Compound	Symmetry	Case	Method	Remark	Result
In3Al3As2N3Sb	Cm, #8	-	HSE	-	near-Fermi-level density of states (DOS, window half-width ≈ 0.4 eV) 0.072 states/eV per atom
Co3Pd	Immm, #71	-	vdW-DF-cx	-	near-Fermi-level density of states (DOS, window half-width ≈ 0.4 eV) 1.130 states/eV per atom; spin polarisation in the vicinity of the Fermi level -70.88 %; largest local magnetic moment (spin contribution) 1.766 Bohr magnetons
HfTi5C3N3	P4mm, #99	-	HSE	-	near-Fermi-level density of states (DOS, window half-width ≈ 0.4 eV) 0.244 states/eV per atom
InGa4N4Sb	Cm, #8	-	r²SCAN	-	near-Fermi-level density of states (DOS, window half-width ≈ 0.4 eV) 0.108 states/eV per atom
MnFeGa2	P4/mmm, #123	-	HSE	-	near-Fermi-level density of states (DOS, window half-width ≈ 0.4 eV) 0.275 states/eV per atom; spin polarisation in the vicinity of the Fermi level 0.89 %; largest local magnetic moment (spin contribution) 3.974 Bohr magnetons
Ti2Pt2S3Se5	Pm, #6	+0.75% uniaxial strain along [001]	rVV10	-	near-Fermi-level density of states (DOS, window half-width ≈ 0.4 eV) 0.306 states/eV per atom; E_strain 0.089 meV/atom; uniaxial stress σ (positive in tension) 0.214 GPa
In4PTe3	Pm-3m, #221	-	TM	-	near-Fermi-level density of states (DOS, window half-width ≈ 0.4 eV) 0.320 states/eV per atom
LiNi2Au9	P-3m1, #164	on the lattice of LiPd2Au9	GGA-PBEsol	doubtful: the average over energy may be far from the value at the Fermi level itself, and can even change the other way	near-Fermi-level density of states (DOS, window half-width ≈ 0.4 eV) 0.682 states/eV per atom
Hf4Ta4SiGe3	Amm2	-	rMS-RPBEl	-	near-Fermi-level density of states (DOS, window half-width ≈ 0.4 eV) 0.457 states/eV per atom
TaSn	Cmmm, #65	-	GAM	-	near-Fermi-level density of states (DOS, window half-width ≈ 0.4 eV) 0.554 states/eV per atom
Ti2NbAlC2	P3m1	-	DFT-LDA	-	near-Fermi-level density of states (DOS, window half-width ≈ 0.4 eV) 0.338 states/eV per atom
IrNiCuAl3	P4mm	-	DFT-LDA	-	near-Fermi-level density of states (DOS, window half-width ≈ 0.4 eV) 0.271 states/eV per atom
CoNi3Si8	Pm-3m, #221	-1.5% uniaxial strain along [110]	GGA-PBEsol	-	near-Fermi-level density of states (DOS, window half-width ≈ 0.4 eV) 0.171 states/eV per atom; E_strain 1.980 meV/atom; uniaxial stress σ (positive in tension) -3.296 GPa
LuPd2Au	C2/m	-	GGA-PBEsol	-	near-Fermi-level density of states (DOS, window half-width ≈ 0.4 eV) 0.210 states/eV per atom; maximum zone-centre phonon frequency ω_max of the modelled cell 174.2 cm⁻¹
Co2NiSi3P6	C2, #5	at 4 GPa	GGA-PBEsol	-	near-Fermi-level density of states (DOS, window half-width ≈ 0.4 eV) 0.457 states/eV per atom
SnGe3C8	P3m1	-	GFN1-xTB (tight binding)	-	near-Fermi-level density of states (DOS, window half-width ≈ 0.4 eV) 0.070 states/eV per atom; single-crystal elastic constant C11 174.6 GPa; single-crystal elastic constant C12 284.4 GPa; single-crystal elastic constant C13 109.8 GPa; single-crystal elastic constant C33 466.2 GPa; single-crystal elastic constant C44 94.19 GPa
Zr7TiC2N2	Imm2, #44	-	GGA-PBEsol	-	near-Fermi-level density of states (DOS, window half-width ≈ 0.4 eV) 0.627 states/eV per atom; G_VRH 94.44 GPa; Hill-averaged Young's modulus 240.5 GPa; maximum zone-centre phonon frequency ω_max of the modelled cell 604.0 cm⁻¹; energy of mixing ΔE_mix (reference states: Zr4CN and Ti4CN, both in space group Cmmm) 26.24 meV/atom; ν (Hill average) 0.273
TiTe2	Fd-3m, #227	-	r²SCAN	-	near-Fermi-level density of states (DOS, window half-width ≈ 0.4 eV) 0.441 states/eV per atom; G_VRH 18.62 GPa; Hill-averaged Young's modulus 47.50 GPa; single-crystal elastic constant C11 55.91 GPa; single-crystal elastic constant C12 24.97 GPa; single-crystal elastic constant C44 21.07 GPa
BaZnCu2	C2/m, #12	-	HSE	doubtful	near-Fermi-level density of states (DOS, window half-width ≈ 0.4 eV) 0.440 states/eV per atom
FeCoB	Ima2, #46	-	GGA-PBEsol	-	near-Fermi-level density of states (DOS, window half-width ≈ 0.4 eV) 0.825 states/eV per atom; spin polarisation in the vicinity of the Fermi level -32.29 %; G_VRH 137.3 GPa; Hill-averaged Young's modulus 353.6 GPa; maximum zone-centre phonon frequency ω_max of the modelled cell 561.8 cm⁻¹; largest local magnetic moment (spin contribution) 1.953 Bohr magnetons
SrCaPt2Ge2Si4	Amm2	-	HISS	-	near-Fermi-level density of states (DOS, window half-width ≈ 0.4 eV) 0.236 states/eV per atom; maximum zone-centre phonon frequency ω_max of the modelled cell 430.2 cm⁻¹
La2CuAuZn4SnGe	Amm2, #38	-	r²SCAN	-	near-Fermi-level density of states (DOS, window half-width ≈ 0.4 eV) 0.375 states/eV per atom; maximum zone-centre phonon frequency ω_max of the modelled cell 244.6 cm⁻¹; energy of mixing ΔE_mix (reference states: La2CuAuZn4Ge2 and La2CuAuZn4Sn2, both in space group Amm2) -2.091 meV/atom
Mn5Hg3S8	P3m1, #156	-	GGA-PBEsol	not the ground state	near-Fermi-level density of states (DOS, window half-width ≈ 0.4 eV) 0.265 states/eV per atom; spin polarisation in the vicinity of the Fermi level -58.46 %; largest local magnetic moment (spin contribution) 4.300 Bohr magnetons
MnCoNi3	Cm, #8	-	DFT-LDA	-	near-Fermi-level density of states (DOS, window half-width ≈ 0.4 eV) 1.565 states/eV per atom; spin polarisation in the vicinity of the Fermi level -6.37 %; largest local magnetic moment (spin contribution) 2.564 Bohr magnetons